Crystal	Space group	System	Theory	Remark	Result
Zn$_5$Pd$_2$Ir(100) surface	I4/mmm	9.7 Å film	SCAN+rVV10	doubtful	density of electronic states g(E) within roughly 0.2 eV on either side of the Fermi level 0.360 states/eV per atom
TaW2MoN4	P-6m2	(11-20) surface, 4.3 Å film	HSE06	-	work function φ 4.06 eV
AlB$_2$ (aluminium diboride)	-	(10-11)-oriented slab, about 10 Å thick, with In for the outermost Al	HSE06	-	density of electronic states g(E) within roughly 0.2 eV on either side of the Fermi level 0.106 states/eV per atom
L10 CuAu	P4/mmm	substitutional silver impurity at the gold site (AgAu), 6.25% Ag	r²SCAN	-	density of electronic states g(E) within roughly 0.4 eV on either side of the Fermi level 0.262 states/eV per atom
VMoSe$_4$	Pm	two-dimensional structure, 2 layers	LDA	-	density of electronic states g(E) within roughly 0.2 eV on either side of the Fermi level 0.666 states/eV per atom
SiO2	-	(10-11) film, about 14 Å thick, with Se for the outermost O	r²SCAN	-	calculated band gap 1.71 eV
Ni$_3$Sr$_2$(10-10) surface	P-3m1	7.0 Å film	HSE06	-	calculated band gap 0.00 eV
Cu$_7$Ag	Fmmm	substitutional zinc impurity at the silver site (ZnAg), 1 in 4	r²SCAN+SOC	doubtful: it includes the strain energy of another functional's geometry	substitution energy -0.76 eV